Computed values

Cu solute atom at the [1-10]-axis Σ11 symmetric tilt CSL boundary on the (113) plane of fcc Ir (one solute per 0.86 nm² of boundary area) was studied in RPBE (remark: only its sign in r2SCAN was checked against measurements), where its change in Griffith work of interfacial separation per solute atom (Rice-Wang, negative if embrittling), solute at the energetically preferred site on either fracture surface equals -0.72 eV.
an isolated pair of neutral Cr and Hf atoms (lowest electronic state found, head-on collision, by centre-of-mass energy) was studied in scalar-relativistic CCSD(T) (remark: not checked against measurements; lacks spin-orbit coupling, which matters here; less sure, as one determinant describes the pair poorly), where its minimum internuclear distance at a collision energy of 1 eV equals 1.731 Å, its minimum internuclear distance at a collision energy of 3 eV equals 1.622 Å and its minimum internuclear distance at a collision energy of 10 eV equals 1.447 Å.
Within CCSD(T)//PBE0-D3(BJ), the gas-phase reaction SiMe3(NC4H8) + HF → SiMe2F(NC4H8) + CH4 (NC4H8: pyrrolidino) (remark: not checked against measurements; the barrier from the reactants' complex may be much higher) is found to have a one-step activation enthalpy at 298 K relative to the separated reactants of 136.0 kJ/mol.
Within ωB97M-V/C-PCM//B3LYP-D4, the aqueous cleavage of the Si-Si bond of Si(AsH2)(SiH3)(OH)-SiH3 (a cluster model of silicon with arsenic) by HF (3 additional explicit water molecules, 1 M etchant, associative mechanism) (remark: this method missed its lab check) is found to have a G(reactant complex) − G(separated reactants) at 25 °C of 21.7 kJ/mol, a G(TS1) − ΣG(isolated reactants) at 25 °C (Si–F bond formation and 2 H transfers) of 63.7 kJ/mol, a G_rel of the intermediate (adduct, 25 °C, separated reactants as reference) of 52.5 kJ/mol, a relative Gibbs energy of TS2 at 25 °C (Si-Si bond cleavage and 2 H transfers, separated reactants = 0) of 107.6 kJ/mol and a Gibbs free energy of the product complex relative to the separated reactants at 25 °C of -89.0 kJ/mol.
a Si dangling bond back-bonded to three O atoms near the interface of SiO2 on Si0.75Ge0.25(110) strained to Si (4.3 Å into the amorphous SiO2 from interface 2, total charge 0, reaction: Si• + H2O → Si-OH + H) was studied in LC-ωPBE + transition-state theory with a kT/h prefactor (remark: one path at one site in one model; an end point may not be fully relaxed; not checked against measurements), where its log10 of the ZPE-corrected forward rate constant in s⁻¹ at 125 °C equals 7.5, its log10 of the ZPE-corrected forward rate constant in s⁻¹ at 400 °C equals 10.0, its log10(k_reverse [s⁻¹]) at 125 °C, incl. ZPE equals -4.4 and its log10(k_reverse [s⁻¹]) at 400 °C, incl. ZPE equals 2.9.
The point defect P(Al) in α-aluminium oxide (R-3c) (charge -3, spin 1/2, about C1 symmetry, nucleus: O with 3 Al at 1.77 to 1.83 Å, 2.38 Å from the atom with the most spin) was studied in DFT-HSE06 (remark: this charge is never the stable one), where its spin-up minus spin-down p occupation in the atom's PAW sphere equals 0.059 electrons.
Within harmonic transition-state theory on rev-vdW-DF2, the reaction MoO(NH3)(OH)* → MoO2(NH3)* + H* on Mo/N-terminated β-Mo2N(001) (remark: this method missed its lab check on barriers) is found to have a 200 °C forward rate constant, log10(k/s⁻¹) of 6.5, a 300 °C forward rate constant, log10(k/s⁻¹) of 7.6, a 400 °C forward rate constant, log10(k/s⁻¹) of 8.4 and a log₁₀(k_−1/s⁻¹), reverse step, per site with θ = 1 for each reacting adsorbate, T = 300 °C of 0.9.
Within HSE06 ΔSCF on r2SCAN+rVV10 geometries, an O atom (in C11H21O2; bonded to H and C; donating an H bond to O) of reacted 2,2,6,6-tetramethyl-3,5-heptanedione (enol) (turned into C11H21O2 (with H from the slab, on Si)) on hydrogen-passivated Si(100)-2×1 surface with a single H on every dimer atom (surface concentration Γ = 0.42 nm⁻²) (remark: its lab check passed, but had no case like this; other products may be lower) is found to have an O 1s core-level binding energy (CLBE, from the surface's pre-adsorption vacuum level, aligned to one measured peak) of 537.21 eV.
the gas-phase addition MoO2Cl2 + CH4 → Mo(CH3O)(OH)Cl2 was studied in r2SCAN-D4 on a saddle from the learned potential OrbMol-v2 (remark: not checked against measurements; DFT didn't confirm this saddle), where its Eel(TS) − ΣE_el(isolated reactants) for the singlet path equals 308.2 kJ/mol.
the gas-phase dissociative ionization e⁻ + SeMeCl → SeMe⁺ + Cl + 2 e⁻ was studied in r2SCAN-D4//ωB97X-D3(BJ) (remark: not checked against measurements), where its Eth (thermochemical, 0 K) equals 11.45 eV.
Within B2GP-PLYP-D3(BJ)//ωB97X-D3(BJ), gaseous SiMe3(tBu) (name: (tert-butyl)trimethylsilane) (remark: not checked against measurements) is found to have a first vertical ionization energy of 9.25 eV and an adiabatic ionization energy of 8.24 eV.
Within ωB97M-V//r2SCAN+rVV10, dimethylbis(methylcyclopentadienyl)hafnium adsorbed on AlN(0001) with 0.75 ML NH2 + 0.25 ML NH3 on the surface Al atoms (supercell area of 1.00 nm²) (remark: not checked against measurements; the polar slab has an unscreened field) is found to have an adsorption energy for molecular (undissociated) adsorption, negative if favorable of -0.83 eV.
the aqueous cleavage of the Si-O bond of Si-OH at a corner of the cage Si4O6, whose other corners bear H (a cluster model of SiO2) by HF with H3O⁺ (associative route in 1 M pre-associated etchant with 3 extra explicit solvent waters) was studied in ωB97M-V/SMD//B3LYP-D4 (remark: this method missed its lab check), where its electronic energy ΔE of the prereaction complex referenced to the free reactants equals -37.8 kJ/mol, its electronic energy of the first transition state (Si-F bond formation) relative to the separated reactants equals -20.1 kJ/mol, its electronic energy change from the separated reactants to the first intermediate (adduct) equals -44.8 kJ/mol, its electronic energy of TS2 (H transfer) relative to the separated reactants equals -33.8 kJ/mol, its electronic energy ΔE of intermediate 2 (adduct) referenced to the free reactants equals -52.2 kJ/mol and its ΔEel of the Si–O bond-breaking transition state TS3 vs. separated reactants equals -38.7 kJ/mol.
The band of the torsion of CH3 bonded to N (the lower in wavenumber of 2 such; 4 modes per cell) at the reacting site after the step Hf(NMe2)4 → Hf(NMe2)3* + NMe2* on bare Ru(0001) (1.0 nm² cell) was studied in DFT-PBEsol (remark: not checked against measurements; the product may have lower forms), where its infrared intensity per cell for polarization perpendicular to the surface equals 0.2 km/mol.
Within r2SCAN + Landauer transport, the Σ9 (771)/(-5-57)[1-10] asymmetric tilt grain boundary in fcc Cu (remark: this method missed its lab check; a lower structure may exist; may depend on the cell's size) is found to have an AR of 0.210 fΩ m², a mean probability of electron backscattering into the (771) grain for incidence from that grain of 21.2 %, a mean probability of electron backscattering into the (-5-57) grain for incidence from that grain of 17.4 % and a G/A (Landauer) of 0.9215 ×10¹⁵ S/m².
Within LAK on r2SCAN geometries, an In atom (bonded to 6 O; 3.54 Å from the defect) at interstitial H (charge -1; as H on metal; nearest metals In at 1.9 Å, In at 2.0 Å, Ga at 3.2 Å, Ga at 3.3 Å and In at 3.3 Å) in amorphous InGaZnO_x (In/Ga/Zn molar ratio 2/1/1) (remark: such values missed their lab check, which had only other elements; a learned potential made the glass; usually not the lowest form at this charge) is found to have a C_Q (e²qQ/h) of ¹¹⁵In of 117 MHz.